Computed values

dissociative electron attachment to gas-phase Rh(O)H yielding H⁻ and RhO by ωB97M-V//ωB97X-D3(BJ) (remark: not checked against measurements) => thermochemical threshold energy at 0 K 1.69 eV
gas-phase ion-pair formation e⁻ + ZnCl2(thf) → ZnCl2⁻ + THF⁺ + e⁻, thf: tetrahydrofuran by r2SCAN-D4//ωB97X-D3(BJ) (remark: not checked against measurements) => thermochemical threshold energy at 0 K 8.51 eV
the gas-phase dissociative ionization e⁻ + BH2(OiPr) → BH2⁺ + OiPr + 2 e⁻ by ωB97M-V//ωB97X-D3(BJ) (remark: not checked against measurements) => thermochemical threshold energy at 0 K 14.25 eV
gas-phase EI fragmentation FeO(OH)2 + e⁻ → [Fe(OH)2]⁺ + O + 2e⁻ by PBE0-D3(BJ)//ωB97X-D3(BJ) (remark: not checked against measurements; the double hybrid and the other functionals disagree) => thermochemical threshold energy at 0 K 11.73 eV
gas-phase dissociative electron attachment e⁻ + WCp(CO)2(NO) → WCp(CO)2⁻ + NO by r2SCAN-D4//ωB97X-D3(BJ) (remark: not checked against measurements; a ground state's spin is unsure) => thermochemical threshold energy at 0 K 2.69 eV
gas-phase dissociative ionization e⁻ + CoCp(OH2) → Co(OH2) + Cp⁺ + 2 e⁻ by ωB97M-V//ωB97X-D3(BJ) (remark: not checked against measurements) => thermochemical threshold energy at 0 K 11.56 eV
the gas-phase dissociative ionization e⁻ + AlMe(NH3) → Al(NH3)⁺ + CH3 + 2 e⁻ by r2SCAN-D4//ωB97X-D3(BJ) (remark: not checked against measurements) => thermochemical threshold energy at 0 K 7.85 eV
dipolar dissociation (DD) channel e⁻ + ScH2(NH2) → [NH2]⁻ + [ScH2]⁺ + e⁻ (gas phase) by ωB97M-V//ωB97X-D3(BJ) (remark: not checked against measurements; a ground state's spin is unsure) => thermochemical threshold energy at 0 K 10.37 eV
gas-phase dissociative electron attachment e⁻ + EtSH → CH3CHSH + H⁻, parent molecule: ethanethiol by B2GP-PLYP-D3(BJ)//ωB97X-D3(BJ) (remark: not checked against measurements) => thermochemical threshold energy at 0 K 3.37 eV
dissociative ionization of gaseous Mo(NH2) to Mo + NH2⁺ + 2 e⁻ by electron impact by PBE0-D3(BJ)//ωB97X-D3(BJ) (remark: not checked against measurements; a structure keeps a stray imaginary mode) => thermochemical threshold energy at 0 K 13.73 eV
gas-phase dissociative electron attachment e⁻ + HfCl2(NEtMe) → HfCl(NEtMe) + Cl⁻ by B2GP-PLYP-D3(BJ)//ωB97X-D3(BJ) (remark: not checked against measurements; the spin-orbit correction may lower a closed shell slightly too much) => thermochemical threshold energy at 0 K 1.67 eV
neutral Cl loss channel in DEA to gaseous ZnCl2(NH3) leaving ZnCl(NH3)⁻ as a loosely bound complex by ωB97M-V//ωB97X-D3(BJ) (remark: not checked against measurements) => thermochemical threshold energy at 0 K 2.84 eV
gas-phase dissociative ionization e⁻ + PH(iPr) → PH⁺ + iPr + 2 e⁻ by CCSD(T)//ωB97X-D3(BJ) (remark: not checked against measurements) => thermochemical threshold energy at 0 K 12.77 eV
gas-phase dissociative electron attachment e⁻ + SiMe2(NC4H8) → SiMe2 + NC4H8⁻, ligand: pyrrolidino by PBE0-D3(BJ)//ωB97X-D3(BJ) (remark: not checked against measurements) => thermochemical threshold energy at 0 K 2.52 eV
S atom elimination from RhS2 upon gas-phase electron capture to leave the RhS⁻ anion by B2GP-PLYP-D3(BJ)//ωB97X-D3(BJ) (remark: not checked against measurements; a ground state's spin is unsure; a species has a lower, rearranged form) => thermochemical threshold energy at 0 K 1.97 eV
the gas-phase dissociative electron attachment e⁻ + TiF(NH2) → Ti(NH2) + F⁻ by r2SCAN-D4//ωB97X-D3(BJ) (remark: not checked against measurements) => thermochemical threshold energy at 0 K 3.24 eV
gas-phase EI fragmentation TaClBr + e⁻ → [TaCl]⁺ + Br + 2e⁻ by B2GP-PLYP-D3(BJ)//ωB97X-D3(BJ) (remark: not checked against measurements; a ground state's spin is unsure) => thermochemical threshold energy at 0 K 11.94 eV
dissociative ionization of gaseous Cu(N2) to Cu + N2⁺ + 2 e⁻ by electron impact by ωB97M-V//ωB97X-D3(BJ) (remark: not checked against measurements; unsure, as CCSD(T) disagrees) => thermochemical threshold energy at 0 K 15.95 eV
gas-phase dissociative ionization e⁻ + BH2(OtBu) → BH(OtBu) + H⁺ + 2 e⁻ by CCSD(T)//ωB97X-D3(BJ) (remark: not checked against measurements) => thermochemical threshold energy at 0 K 17.99 eV
the gas-phase ion-pair formation e⁻ + Hacac → CH3C(CH)OH⁻ + CH3CO⁺ + e⁻, parent molecule: acetylacetone (enol) by ωB97M-V//ωB97X-D3(BJ) (remark: not checked against measurements) => thermochemical threshold energy at 0 K 10.45 eV
the gas-phase dissociative ionization e⁻ + CoH(CO)3 → CoH(CO)2⁺ + CO + 2 e⁻ by PBE0-D3(BJ)//ωB97X-D3(BJ) (remark: not checked against measurements) => thermochemical threshold energy at 0 K 9.03 eV
gas-phase ion-pair formation e⁻ + InMe2(AsH3) → InMe(AsH3)⁺ + CH3⁻ + e⁻ by r2SCAN-D4//ωB97X-D3(BJ) (remark: not checked against measurements) => thermochemical threshold energy at 0 K 8.01 eV
gas-phase ion-pair formation e⁻ + AlH(iBu) → AlH⁻ + iBu⁺ (rearranged) + e⁻ by ωB97M-V//ωB97X-D3(BJ) (remark: not checked against measurements) => thermochemical threshold energy at 0 K 7.96 eV
gas-phase dissociative ionization e⁻ + LaEtCl2 → LaCl2⁺ + C2H5 + 2 e⁻ by B2GP-PLYP-D3(BJ)//ωB97X-D3(BJ) (remark: not checked against measurements) => thermochemical threshold energy at 0 K 8.61 eV
gas-phase EI fragmentation HOCH2CH2OH + e⁻ → [HOCHCH2OH]⁺ + H + 2e⁻, parent molecule: ethylene glycol by CCSD(T)//ωB97X-D3(BJ) => thermochemical threshold energy at 0 K 10.66 eV
dissociative electron attachment to gas-phase Al(NCO) giving Al⁻ + NCO by PBE0-D3(BJ)//ωB97X-D3(BJ) (remark: not checked against measurements) => thermochemical threshold energy at 0 K 4.68 eV
gas-phase dissociative ionization e⁻ + TaCl4(OMe) → TaCl4 + OCH3⁺ (rearranged) + 2 e⁻ by B2GP-PLYP-D3(BJ)//ωB97X-D3(BJ) (remark: not checked against measurements) => thermochemical threshold energy at 0 K 11.43 eV
gas-phase dissociative electron attachment e⁻ + MoO2Et → MoO2⁻ + C2H5 by PBE0-D3(BJ)//ωB97X-D3(BJ) (remark: not checked against measurements) => thermochemical threshold energy at 0 K 1.01 eV
reaction MnCl(CO)5(g) + e⁻ → MnCl(CO)4⁻(g) + CO(g) by ωB97M-V//ωB97X-D3(BJ) (remark: not checked against measurements) => thermochemical threshold energy at 0 K -1.03 eV
gas-phase dissociative ionization e⁻ + PH(iPr) → P(iPr)⁺ (rearranged) + H + 2 e⁻ by r2SCAN-D4//ωB97X-D3(BJ) (remark: not checked against measurements) => thermochemical threshold energy at 0 K 11.09 eV
gas-phase dissociative electron attachment e⁻ + Ir(MeCp)2 → Ir(MeCp)⁻ + MeCp by r2SCAN-D4//ωB97X-D3(BJ) (remark: not checked against measurements) => thermochemical threshold energy at 0 K 3.27 eV
gas-phase dissociative ionization e⁻ + CoCl2(SMe2) → CoCl(SMe2)⁺ + Cl + 2 e⁻ by PBE0-D3(BJ)//ωB97X-D3(BJ) (remark: not checked against measurements) => thermochemical threshold energy at 0 K 10.83 eV